When a t-ZrO2 (110) slab in vacuum (P42/nmc, 2 cation layers) (H2O adsorbed on both surfaces at 2 per 26 Å² each, indexed to lattice parameters 3.6, 3.6 and 5.2 Å) is calculated with r²SCAN+rVV10 (remark: not checked against measurements), the cation-plane spacing d(1–2), numbered from the outermost plane, mean of top and bottom is 2.548 Å. We ran transition-state theory on optB88-vdW//r²SCAN+rVV10 on tetrakis(dimethylamido)hafnium adsorbed on a full inhibitor layer of trimethylamine (bound by NMe3 → C3H8N* + ½ H2; 3.2 per nm²), less one molecule per cell, on bare Ru(0001) (1.57 nm² cell, gas at 10 Pa) (remark: not checked against measurements; with estimated vibrations) and found that its log10(θ) at adsorption-desorption equilibrium for the intact molecule, 250 °C, reactions ignored is -4.7. When the gas-phase reaction Ru(CH2CHCH2)2(cod) → Ru(CH2CHCH2)2 + cod (cod: 1,5-cyclooctadiene) is calculated with r²SCAN-D4//PBE0-D3(BJ) (remark: not checked against measurements; a ground state's spin is unsure), the heat of reaction, ΔH, at 298 K is 240.1 kJ/mol. When the gas-phase reaction Ti(C5Me5)(OtBu)3 → Ti(C5Me5)(OtBu)2 + OtBu is calculated with ωB97M-V//PBE0-D3(BJ) (remark: not checked against measurements), the bond dissociation enthalpy at 298 K is 351.3 kJ/mol, the reaction Gibbs free energy at 298 K and 1 bar is 287 kJ/mol, the reaction Gibbs free energy at 500 K and 1 bar is 242 kJ/mol and the reaction Gibbs free energy at 700 K and 1 bar is 198 kJ/mol. When the 105 O atoms in amorphous multicomponent oxide with In, Ga and Zn cations in a mole ratio of 10:1:1 (melt-quench model no. 2, without defects) is calculated with r2SCAN (remark: such values missed their lab check; a learned potential made the glass), the overall mean magnitude of the ¹⁷O NMR quadrupolar coupling C_Q is 3.07 MHz, the average absolute nuclear quadrupole coupling constant (C_Q) of ¹⁷O for the 36 sites with 3-fold metal coordination is 4.58 MHz and the average absolute nuclear quadrupole coupling constant (C_Q) of ¹⁷O for the 69 sites with 4-fold metal coordination is 2.29 MHz. When the CH2C(C)O + O → CHC(C)O + OH reaction with all species adsorbed on Rh(211) is calculated with harmonic transition-state theory on rev-vdW-DF2 (remark: this method missed its lab check on barriers), the log10 of the forward rate constant in s⁻¹ at 200 °C, per site at unit coverages is -4.2, the log10 of the forward rate constant in s⁻¹ at 300 °C, per site at unit coverages is -1.2, the log10 of the forward rate constant in s⁻¹ at 400 °C, per site at unit coverages is 0.9 and the log10 of the reverse rate constant in s⁻¹ at 300 °C, per site at unit coverages is -2.2. We ran DD-RSH-CAM on an yttrium atom occupying a silicon lattice site (Y_Si) in sinoite (disilicon dinitride oxide) (remark: this method missed its lab check on levels) and found that its E_ZPL (electron capture, initial charge 0) is 5.98 eV, its lattice relaxation energy for electron capture by the 0 charge state is 1.49 eV, its mean phonon energy ħω for electron capture at q = 0 is 82 meV, its classical CC-diagram barrier to nonradiative electron trapping by a defect of charge 0 is 3.40 eV, its PL peak position for radiative electron capture by the 0 charge state is 4.50 eV and its emission FWHM at 300 K for electron capture in charge state 0 is 0.86 eV. When the isolated neutral Pd–Te diatomic system (b = 0 trajectory on the lowest electronic state found, as a function of relative translational energy) is calculated with scalar-relativistic MP2 (remark: not checked against measurements), the minimum approach distance at an energy of 1 eV is 1.890 Å, the minimum approach distance at an energy of 3 eV is 1.819 Å, the minimum approach distance at an energy of 10 eV is 1.668 Å, the minimum approach distance at an energy of 30 eV is 1.472 Å and the minimum approach distance at an energy of 100 eV is 1.221 Å. When an In atom (bonded to 6 O at 2.14 to 2.22 Å) in amorphous multicomponent oxide with In, Ga and Zn cations in a mole ratio of 5:1:3 (melt-quench model no. 1, without defects) is calculated with r²SCAN with semicore states (remark: such values missed their lab check, which had only other elements; a learned potential made the glass), the ¹¹⁵In NQCC (C_Q) is 116 MHz. When the amorphous form of GeSe2 is calculated with r²SCAN on r²SCAN+rVV10 cells (remark: a learned potential made the glass), the static dielectric constant is 7.86 and the electronic dielectric constant is 5.70. We ran LDA on polar orthorhombic ZrO2 (space group 29) with cation-site Mg at 3.12% and compensating O vacancies on 1.56% of the O sublattice (0% biaxially strained (001) film, disorder represented by a single Zr31MgO63 SQS, concerted polarization flip along the tetragonal pathway) (remark: not checked against measurements) and found that its ferroelectric switching barrier is 28.5 meV per formula unit, its ΔE(reversed − initial), same dopant site occupancy is 7.3 meV per formula unit and its spontaneous polarisation along c, taken as half the switched charge is 51.7 μC/cm2. When the gas-phase ion-pair formation e⁻ + ZnHEt → ZnEt⁺ + H⁻ + e⁻ is calculated with PBE0-D3(BJ)//ωB97X-D3(BJ) (remark: not checked against measurements), the thermodynamic threshold energy at 0 K is 9.55 eV. We ran HSE06 on r²SCAN+rVV10 geometries on a free-standing (001) slab of polar orthorhombic (Pca21) HfO2 with 6 cation layers (polarization along c, per 26 Å² cell: 2 H2O on each side, 1 H⁺ removed from the positive side and added to the negative side) (remark: not checked against measurements; sensitive to the arrangement of H; the k-mesh can miss a band edge) and found that its EA (bulk band edge, positive polar face) is 0.70 eV and its electron affinity from the bulk CBM at the negative polar surface is -0.18 eV. We ran LAK on r²SCAN geometries on a Ga atom (bonded to 4 O; 3.79 Å from the defect) at an O vacancy holding two H (charge 0; as two H on metals; the missing O was bonded to 3 Ga; nearest metals Ga at 1.8 Å, Ga at 1.8 Å, Ga at 2.5 Å, Ga at 3.1 Å and Ga at 3.5 Å) in glassy Ga2O3 (remark: such values missed their lab check; a learned potential made the glass; the sign means little, as η is near 1) and found that its NQCC C_Q for Ga-71 is -12.3 MHz. When gaseous V(CF3)Cl2 (name: dichloro(trifluoromethyl)vanadium) is calculated with ωB97M-V//ωB97X-D3(BJ) (remark: not checked against measurements), the adiabatic electron affinity (EA_a) is 3.25 eV. We ran r²SCAN+rVV10 on the reaction O-[C4H12NSi]* + AlMe3 → O-AlMe2* + [C4H12NSi]Me (AlMe3 = trimethylaluminium) at a full inhibitor layer of bis(dimethylamino)dimethylsilane (bound by SiMe2(NMe2)2 + H* → SiC4H12N* + C2H7N; 2.1 per nm²) on amorphous SiO2 with 4.1 OH/nm² (surface cell area 1.45 nm²) (remark: one patch of a glass that a learned potential made; the slab has a lower form) and found that its r‡(Si–C) for the reacting atoms is 1.97 Å, its r‡(Al–O) for the reacting atoms is 2.46 Å, its r‡(Si–O) for the reacting atoms is 1.88 Å and its r‡(Al–C) for the reacting atoms is 2.40 Å. We ran HSE06 on W on Se's site in free-standing monolayer WSSe (Janus 2H) (remark: not checked against measurements) and found that its formation energy when neutral (from bcc W and solid Se) is 6.30 eV. We ran r2SCAN on wurtzite-type ZnO with beryllium substituted on 8.33% of the cation sites ((0001) growth plane, +1% biaxial strain, disorder represented by a single quasi-random Zn44Be4O48 supercell) (remark: not checked against measurements) and found that its k_t^2 is 9.1 %. When rutile TiO2 codoped with 1 Ga_Ti and 1 Ta_Ti per 16 f.u. (lowest arrangement found, stress-free, space group Fmmm, the ideal rutile cell's axes a ≤ b, single domain at 0 K and fixed strain) is calculated with r²SCAN+rVV10 with PBEsol's Born charges and ε∞ (remark: this method missed its lab check; undoped rutile TiO2 comes out much too soft), the effective k value along b over ±1 MV/cm is 188, the induced dipole moment per unit volume along b in a 1 MV/cm field is 16.53 μC/cm2 and the stored energy density at 1 MV/cm along the b axis is 6.94 J/cm³. We ran PBEsol (partly with r²SCAN force constants) + T-matrix and Boltzmann transport on a hydrogen interstitial (H_i) in gallium monophosphide (q = -1, defect density 1×10²⁰ cm⁻³, without phonon-carrier scattering) (remark: the same calculation in r2SCAN missed its lab check on dopants that give free carriers; the defect's scattering is probably a little low; may not be converged in the phonon mesh) and found that its κ_lat at 300 K with defect-induced IFC changes alone (defect mass set to zero) is 35.4 W/mK. We ran harmonic transition-state theory on optB88-vdW//rev-vdW-DF2 on CO2* → CO* + O* on Ir(111) precovered with 5.8 O/nm² (supercell area of 1.03 nm²) (remark: the same calculation in rev-vdW-DF2 missed its lab check on clean surfaces' barriers; the barrier may be too high, as the path starts above the reactants' lowest state) and found that its decadic logarithm of the forward rate coefficient in s⁻¹ at 200 °C is 0.9, its decadic logarithm of the forward rate coefficient in s⁻¹ at 300 °C is 2.6, its decadic logarithm of the forward rate coefficient in s⁻¹ at 400 °C is 3.9, its log10 of the reverse rate constant in s⁻¹ at 300 °C, per site at unit coverages is 2.8 and its common logarithm of the reaction probability per surface collision from the gas phase at 300 °C, layer blocking not included is -8.9. When the aqueous cleavage of the Si-Si bond of Si(SiH3)2(OH)-SiH3 (a cluster model of silicon) by HF (3 further explicit waters, etchant at 1 mol/L, associative path) is calculated with ωB97M-V/SMD//B3LYP-D4 (remark: this method missed its lab check), the Gibbs energy change ΔG for forming the prereaction complex from the separated reactants at 25 °C is 19.6 kJ/mol, the Gibbs activation energy ΔG‡ of TS1 measured from the separate reactants (2 H transfers with formation of the Si-F bond, 25 °C) is 66.0 kJ/mol, the ΔG(separated reactants → intermediate adduct) at 25 °C is 65.5 kJ/mol, the relative Gibbs energy of TS2 at 25 °C (Si-Si bond cleavage and 2 H transfers, separated reactants = 0) is 93.2 kJ/mol and the ΔG_PC relative to isolated reactants (T = 25 °C) is -84.4 kJ/mol. When the reaction Ti(C2H5)I3* → TiI3* + C2H5* on Al-terminated Al3Ti(110) is calculated with rev-vdW-DF2 (remark: this method missed its lab check; the saddle has no imaginary mode on a rigid slab), the E_a from the adsorbed reactant is 0.39 eV. When a surface Si atom (bonded to 2 Co and Si, and to F and C of the adsorbate; 0.3 Å above the adsorbate-free surface's top heavy atom) beside reacted CF (split into C (on Si) and F (on Si)) on bare CoSi2(111), ending in a Si-Co-Si trilayer (coverage 0.91 per nm²) is calculated with PBEsol ΔSCF on r²SCAN+rVV10 geometries (remark: its lab check passed, but had no case like this; other products may be lower), the E_B(Si 2p3/2) (E_F = 0, calibrated to one experimental line) is 100.15 eV and the XPS chemical shift of Si 2p3/2 from the substrate component is 0.57 eV.